Q: What does r2SCAN+U give for KMn2(PO4)3 in P213?
A: The bulk elastic modulus is 117 GPa.

Task: estimate the r2SCAN result for UB6O12 in #148.
Answer: bulk elastic modulus 42 GPa

Task: estimate the r2SCAN result for Ca5Mg4N6 in #12.
Answer: bulk elastic modulus 96 GPa

Task: estimate the r2SCAN result for BaLa5AlSnN2 in #123.
Answer: bulk elastic modulus 62 GPa

Task: estimate the PBEsol result for Pd8InB in #156.
Answer: bulk elastic modulus 187 GPa

Task: estimate the r2SCAN result for Rh2ZrSn in #139.
Answer: bulk elastic modulus 188 GPa

Q: What does r2SCAN give for Dy2O3 in #156?
A: The bulk elastic modulus is 151 GPa.
Experimentally, Dy2O3 (Mn2O3 type, Ia-3) has a bulk modulus of 149.51 GPa (polycrystal, 298 K, isothermal, resonance).

Q: What does r2SCAN give for Zn2Be2SeS3 in #31?
A: The bulk elastic modulus is 82 GPa.